Computed values

ordered ZnSn0.5Si0.5O3 (space group R3), +2% biaxial strain in the (11-20) plane / rigid-ion Morse (force field) / energy relative to the unstrained cell: 8.554 meV/atom / mean in-plane stress, positive in tension: 6.614 GPa
ordered CdS0.5Se0.5 (space group P3m1) / GW (G0W0@PBEsol) / calculated smallest direct gap: 1.383 eV
AgAlTe2 (space group Amm2), at 0.5 GPa / LDA / density of states within about 0.2 eV of the Fermi level: 0.233 states/eV per atom / mean Fermi velocity: 9.394 10⁵ m/s
MnCoP (space group Pnma) / MS2 / density of states within about 0.4 eV of the Fermi level: 0.344 states/eV per atom / spin polarisation near the Fermi level: -17.32 % / largest spin moment on one atom: 2.743 μB